Cr(110) on ilmenite-structured ZnTiO3(0001) by r2SCAN+rVV10 => spacing 1.85 Å
CaSc2O4 (Pnma) by a fit to the RPA's screening (on r2SCAN's bands) => inverse range of the screening 1.46 Å⁻¹
PtSi/AlSb(110) contact by DFT (r2SCAN) => interface energy 0.230 J/m²
cubic InP(100) covered by tetragonal BaWO4(001) by r2SCAN+rVV10 with HSE06 band edges => valence offset (film less substrate) -3.78 eV, conduction offset (film less substrate) 1.05 eV
Cmcm NiB(111) on Fm-3m Cu(100), fit 3 by r2SCAN+rVV10 => work of separation 3.53 J/m², shortest distance across 1.98 Å, contact potential 0.792 eV
Pmc21 AlGaN2(010) [wurtzite (10-10)] on Pnma GeS(100) by r2SCAN+rVV10 with HSE06 band edges => valence offset (film less substrate) -1.61 eV, conduction offset (film less substrate) 1.09 eV
trigonal SrMg2As2(0001) covered by cubic GaP(110) by r2SCAN+rVV10 with HSE06 band edges => valence offset (film less substrate) -0.0645 eV, conduction offset (film less substrate) 0.290 eV
amorphous SiO2/HfO2 with an oxide layer of 75% Sc and 25% Al by DFT (r2SCAN) (remark: a learned potential made the glass) => added thickness 2.08 Å, energy per cation from its crystalline oxide 0.279 eV